DFT results

VIrPd2 [Amm2]
functional: DFT-r2SCAN
states at the Fermi level: 0.73 per eV per atom

MoNi2Pd6 [C2/m]
functional: DFT-r2SCAN
states at the Fermi level: 1.03 per eV per atom

LaNi2P4 [I4/mmm]
functional: DFT-r2SCAN
states at the Fermi level: 0.24 per eV per atom

Pd12CuAl3 [P4/mmm]
functional: DFT-r2SCAN
states at the Fermi level: 0.83 per eV per atom

SrLaIn2 [Pmmm]
functional: DFT-r2SCAN
states at the Fermi level: 0.47 per eV per atom

Y6SbTe5 [C2/m]
functional: r2SCAN+rVV10
states at the Fermi level: 0.50 per eV per atom

In6Bi [R-3]
functional: DFT-r2SCAN
states at the Fermi level: 0.46 per eV per atom

MgZrPd6 [P4/mmm]
functional: DFT-r2SCAN
states at the Fermi level: 0.65 per eV per atom

La5Ni2Cu [I4/mcm]
functional: DFT-r2SCAN
states at the Fermi level: 0.87 per eV per atom

YSc3Rh [Pmmn]
functional: DFT-r2SCAN
states at the Fermi level: 0.98 per eV per atom

K5U2Cl12 [C2/m]
functional: r2SCAN+U
states at the Fermi level: 0.58 per eV per atom

ZnSbN [Cm]
functional: r2SCAN+rVV10
states at the Fermi level: 0.17 per eV per atom

CaLaNi8B2 [P6/mmm]
functional: DFT-r2SCAN
states at the Fermi level: 0.30 per eV per atom

SmRu4Sn6 [I-42m]
functional: DFT-r2SCAN
states at the Fermi level: 0.59 per eV per atom

Sc4GePTe2 [P2/m]
functional: DFT-r2SCAN
states at the Fermi level: 0.33 per eV per atom

SrNiHf2N4 [Cmcm]
functional: DFT-r2SCAN
states at the Fermi level: 0.12 per eV per atom

Y2V4Si3C3 [C2/c]
functional: DFT-r2SCAN
states at the Fermi level: 0.59 per eV per atom

Y2Ir2Zn3 [C2/m]
functional: DFT-r2SCAN
states at the Fermi level: 0.46 per eV per atom

BaMg8Zn4 [I4/mmm]
functional: DFT-r2SCAN
states at the Fermi level: 0.37 per eV per atom

Ti2IrPd5 [Pbam]
functional: DFT-r2SCAN
states at the Fermi level: 0.44 per eV per atom

Ca2AgGa6Sn [P-4m2]
functional: DFT-r2SCAN
states at the Fermi level: 0.21 per eV per atom

SrPdP [P213]
functional: DFT-r2SCAN
states at the Fermi level: 0.20 per eV per atom

MgTiZn2 [P4/mmm]
functional: DFT-r2SCAN
states at the Fermi level: 0.34 per eV per atom

Li2Ca2Ta3O10 [I4/mmm]
functional: DFT-r2SCAN
states at the Fermi level: 0.15 per eV per atom

ErAu4 [I4/m]
functional: DFT-r2SCAN
states at the Fermi level: 0.28 per eV per atom

La2Pd4AgGe3 [P-4m2]
functional: DFT-r2SCAN
states at the Fermi level: 0.58 per eV per atom

LaTiGe [P4/nmm]
functional: DFT-r2SCAN
states at the Fermi level: 0.51 per eV per atom

LaAu2In4 [Pnma]
functional: DFT-r2SCAN
states at the Fermi level: 0.30 per eV per atom

Cu3Zn2Si [P63/mmc]
functional: DFT-r2SCAN
states at the Fermi level: 0.21 per eV per atom

SrLa2GeN [P4/mmm]
functional: r2SCAN+rVV10
states at the Fermi level: 0.43 per eV per atom

La3ZnGe2 [Pnma]
functional: DFT-r2SCAN
states at the Fermi level: 0.48 per eV per atom

Hf4ZrC4 [I4/m]
functional: DFT-r2SCAN
states at the Fermi level: 0.21 per eV per atom